compound & symmetry & theory & result \\
\hline
Ti$_8$O$_2$N$_3$ & C2/m, No. 12 & DFT (r2SCAN) & field gradient Vzz (O) 0.63 ×10²¹ V/m²; field gradient's asymmetry (O) 0.45; quadrupole coupling size (O) 0.392 MHz; highest NQR line (O) 0.113 MHz \\
LiCaUS$_4$ & Imma, No. 74 & r2SCAN+rVV10 & field gradient Vzz (Li) -0.046 ×10²¹ V/m²; field gradient's asymmetry (Li) 0.71; quadrupole coupling size (Li) 0.045 MHz; highest NQR line (Li) 0.024 MHz; field gradient Vzz (Ca) 1.27 ×10²¹ V/m²; field gradient's asymmetry (Ca) 0.23 \\
Ca3TeO4Br2 & Amm2 & DFT (r2SCAN) & field gradient Vzz (Te) -40.7 ×10²¹ V/m²; field gradient's asymmetry (Te) 0.00; field gradient Vzz (O) 9.42 ×10²¹ V/m²; field gradient's asymmetry (O) 0.42; quadrupole coupling size (O) 5.83 MHz; highest NQR line (O) 1.69 MHz \\
CaNiRuGa$_2$ & I$\bar{4}$m2, No. 119 & DFT (r2SCAN) & field gradient Vzz (Ca) -2.90 ×10²¹ V/m²; field gradient's asymmetry (Ca) 0.00; quadrupole coupling size (Ca) 2.86 MHz; highest NQR line (Ca) 0.613 MHz; field gradient Vzz (Ni) 1.41 ×10²¹ V/m²; field gradient's asymmetry (Ni) 0.00 \\